Calculated properties

| formula | symmetry | system | method | remark | result | lab value |
|---|---|---|---|---|---|---|
| HfV2SiC4 | P3m1 | - | HSE06 | - | volume 12.1 Å³/atom | - |
| Ag9Au | #123 | - | PBEsol | - | volume 16.7 Å³/atom | - |
| La3Mg2Ga | #164 | - | r2SCAN | - | volume 29.5 Å³/atom | - |
| CoPdAgIn | #47 | - | PBEsol | doubtful: it relaxed to a cell whose proportions differ from the given one's by over 8% | density of states within about 0.2 eV of the Fermi level 0.942 states/eV per atom; mean Fermi velocity 1.976 10⁵ m/s; spin polarisation near the Fermi level -74.47 %; shear modulus (Hill average) 47.20 GPa; Young's modulus (Hill average) 127.9 GPa; largest spin moment on one atom 1.207 μB | - |
| rock-salt niobium carbide | - | biaxially strained by +2% in the (110) plane | HSE06 | - | theoretical band gap 0.00 eV | unstrained NbC (NaCl type, Fm-3m): band gap = 0 eV (a metal, no gap) |
| Pd4AuIn | C2/m | at 9 GPa | PBEsol | without LO-TO splitting | top optical phonon 226 cm-1 | - |
| Ti3Sn | #221 | biaxially strained by +1.6% in the (001) plane | r2SCAN | without LO-TO splitting | top optical phonon 263 cm-1 | - |
| Ti6In2O | Fm-3m | - | LDA | without LO-TO splitting | top optical phonon 463 cm-1 | - |
| nine-layer rhombohedral barium ruthenate | - | sheared by +5.4% between the [1-100] and [11-20] axes | HISS | doubtful: the cells may differ in a second way, such as a distortion that only some of them made, so their differences needn't come from the stated change | density of states within about 0.4 eV of the Fermi level 0.168 states/eV per atom; energy relative to the unstrained cell -12.64 meV/atom; shear stress 0.693 GPa | - |
| In2AlGaN2Sb2 | #6 | - | PBEsol | - | elastic Debye temperature 187.0 K | - |
| AcAlTe2 | #11 | - | r2SCAN | - | volume 31.8 Å³/atom | - |
| K2TlAsF6 | R3 | - | LDA | - | volume 17.3 Å³/atom | - |
| CaAuLiGe2 | #119 | - | HSE06 | - | theoretical band gap 0.00 eV | - |
| Mn3Ge | #139 | biaxially strained by -0.5% in the (100) plane | LDA | not the ground state | net moment 1.05 μB/atom | unstrained Mn3Ge (D0_22, I4/mmm): saturation moment per atom = 0.23 μB (298 K, composition Mn3.4Ge) |
| Ti4CuGaC2 | P-6m2 | - | r2SCAN | - | energy of formation -0.69 eV/atom | - |
| YAgF4 | #123 | - | PET-MAD-S 1.6 (machine-learned potential) | - | bulk modulus 87 GPa | - |
| GaAlAs2 | P21/m | - | r2SCAN | - | bulk modulus 68 GPa | - |
| PbSi5C6 | #21 | - | RS-DDH | - | theoretical band gap 2.30 eV | - |
| MgZnSi2Sb3P | P1 | - | HSE06 | - | density 4.279 g/cm³; mean distance to the nearest neighbour 2.440 Å; lattice constant a 5.994 Å; lattice constant b 6.092 Å; lattice constant c 7.113 Å; mean distance from P to its 4 nearest neighbours 2.381 Å | - |
| Sb2OSeS | #1 | - | HSE06 | - | lowest optical phonon at the zone centre (negative if imaginary) 36.82 cm⁻¹ | - |
| Ag2GaInO4 | #164 | - | PET-MAD-S 1.6 (machine-learned potential) | without LO-TO splitting | top optical phonon 657 cm-1 | - |
| HfTiSe2Te2 | #164 | +1.5% uniaxial strain parallel to [11-20] | rVV10 | - | volume 26.7 Å³/atom | - |
| TaNbO2Br4I2 | Cm | - | r²SCAN+D3(BJ) | - | mean distance from Nb to its 2 nearest neighbours 1.924 Å; mean distance from Ta to its 2 nearest neighbours 1.924 Å | - |
| NbMoN | #129 | biaxially strained by +1% in the (001) plane | HSE06 | - | density of states within about 0.2 eV of the Fermi level 0.268 states/eV per atom; energy relative to the unstrained cell 4.974 meV/atom; mean in-plane stress, positive in tension 6.657 GPa | - |